{"compound": "α-GeTe", "space_group": "R3m, No. 160", "system": "Fe dopant on a Ge site (Fe_Ge)", "method": "r²SCAN+rVV10", "shortest Fe–Te bond length, q = 0 [Å]": 2.75, "off-centre displacement of the Fe atom at charge 0 [Å]": 0.08, "shortest Fe–Te bond length, q = -1 [Å]": 2.69, "off-centre displacement of the Fe atom at charge -1 [Å]": 0.05}